| Compound | System | Functional | Remark | Result |
|---|---|---|---|---|
| isolated neutral V–As atom pair | lowest electronic state found, spin-unrestricted | scalar-relativistic ωB97M-V | unlike r2SCAN's | net number of unpaired spins (1.5 Å apart) 2 |
| an isolated pair of neutral Ag and Cs atoms | lowest electronic state found, spin-unrestricted | scalar-relativistic MP2 | unlike r2SCAN's | net number of unpaired spins (0.6 Å apart) 4; net number of unpaired spins (0.7 Å apart) 2 |
| an isolated pair of neutral S and Ta atoms | lowest electronic state found, spin-unrestricted | scalar-relativistic r2SCAN | - | net number of unpaired spins (0.6 Å apart) 1; net number of unpaired spins (0.7 Å apart) 1; net number of unpaired spins (0.8 Å apart) 1; net number of unpaired spins (0.9 Å apart) 1; net number of unpaired spins (1 Å apart) 1; net number of unpaired spins (1.1 Å apart) 1 |
| isolated neutral Be–Ti atom pair | lowest electronic state found, spin-unrestricted | scalar-relativistic LDA | unlike r2SCAN's | net number of unpaired spins (0.2 Å apart) 0.00; net number of unpaired spins (0.25 Å apart) 0.00; net number of unpaired spins (1.5 Å apart) 0.00; net number of unpaired spins (1.6 Å apart) 0.00 |
| an isolated pair of neutral Zn and Re atoms | lowest electronic state found, spin-unrestricted | scalar-relativistic Hartree-Fock | unlike r2SCAN's | net number of unpaired spins (0.7 Å apart) 3; net number of unpaired spins (0.8 Å apart) 3; net number of unpaired spins (0.9 Å apart) 3; net number of unpaired spins (1 Å apart) 3; net number of unpaired spins (1.1 Å apart) 3; net number of unpaired spins (1.3 Å apart) 3 |
| an isolated pair of neutral Rb and Nb atoms | lowest electronic state found, spin-unrestricted | scalar-relativistic LDA | unlike r2SCAN's | net number of unpaired spins (2.2 Å apart) 4 |
| isolated neutral He–Ir atom pair | lowest electronic state found, spin-unrestricted | scalar-relativistic r2SCAN | - | net number of unpaired spins (0.1 Å apart) 1; net number of unpaired spins (0.125 Å apart) 1; net number of unpaired spins (0.15 Å apart) 1; net number of unpaired spins (0.2 Å apart) 1; net number of unpaired spins (0.25 Å apart) 1; net number of unpaired spins (0.3 Å apart) 1 |
| isolated neutral Ga–Zr atom pair | lowest electronic state found, spin-unrestricted | scalar-relativistic PBE0 | unlike r2SCAN's | net number of unpaired spins (2 Å apart) 1 |
| an isolated pair of neutral Mg and Mo atoms | lowest electronic state found, spin-unrestricted | scalar-relativistic LDA | unlike r2SCAN's | net number of unpaired spins (0.45 Å apart) 0.00; net number of unpaired spins (1.6 Å apart) 2 |
| isolated neutral Se–Cs atom pair | lowest electronic state found, spin-unrestricted | scalar-relativistic Hartree-Fock | unlike r2SCAN's | net number of unpaired spins (0.3 Å apart) 3; net number of unpaired spins (0.5 Å apart) 7 |
| isolated neutral Cr–Mo atom pair | lowest electronic state found, spin-unrestricted | scalar-relativistic r2SCAN | - | net number of unpaired spins (0.7 Å apart) 0.00; net number of unpaired spins (0.8 Å apart) 0.00; net number of unpaired spins (0.9 Å apart) 0.00; net number of unpaired spins (1 Å apart) 0.00; net number of unpaired spins (1.1 Å apart) 0.00 |
| isolated neutral C–Ag atom pair | lowest electronic state found, spin-unrestricted | scalar-relativistic CCSD(T) | unlike r2SCAN's | net number of unpaired spins (1 Å apart) 1; net number of unpaired spins (1.1 Å apart) 1; net number of unpaired spins (1.2 Å apart) 1; net number of unpaired spins (1.3 Å apart) 1; net number of unpaired spins (1.4 Å apart) 1; net number of unpaired spins (1.5 Å apart) 1 |
| an isolated pair of neutral Ti and Sb atoms | lowest electronic state found, spin-unrestricted | scalar-relativistic r2SCAN | - | net number of unpaired spins (1.3 Å apart) 3; net number of unpaired spins (1.4 Å apart) 3; net number of unpaired spins (1.5 Å apart) 3; net number of unpaired spins (1.6 Å apart) 3; net number of unpaired spins (1.8 Å apart) 3; net number of unpaired spins (2 Å apart) 1 |
| isolated neutral P–Cl atom pair | lowest electronic state found, spin-unrestricted | scalar-relativistic r2SCAN | - | net number of unpaired spins (1.5 Å apart) 2; net number of unpaired spins (1.6 Å apart) 2; net number of unpaired spins (1.8 Å apart) 2 |
| isolated neutral Cu–Rh atom pair | lowest electronic state found, spin-unrestricted | scalar-relativistic r2SCAN | spin-contaminated, so the true ground state's may differ | net number of unpaired spins (0.5 Å apart) 0.00 |
| isolated neutral Ni–Zn atom pair | lowest electronic state found, spin-unrestricted | scalar-relativistic r2SCAN | - | net number of unpaired spins (0.6 Å apart) 0.00; net number of unpaired spins (0.7 Å apart) 2; net number of unpaired spins (0.8 Å apart) 2; net number of unpaired spins (0.9 Å apart) 2; net number of unpaired spins (1 Å apart) 2; net number of unpaired spins (1.4 Å apart) 0.00 |